First-principles data

crystal, symmetry, system, method, remark, surface energy [J/m²]
tetragonal Rb2K2OBr2 (001), I4/mmm, 8.6 Å film, MACE-MPA-0 (machine-learned potential), -, 0.1
orthorhombic Ti2Cu3Al (010), Cmmm, 19.0 Å film, PBEsol, -, 2.1
tetragonal Sr2BiF2 (101), I4/mmm, 7.8 Å film, SOGGA, doubtful: it includes the strain energy of another functional's geometry, 0.6
tetragonal NaBGeO4 (100), I-4, 7.2 Å film, LAK, doubtful: it includes the strain energy of another functional's geometry, 1.0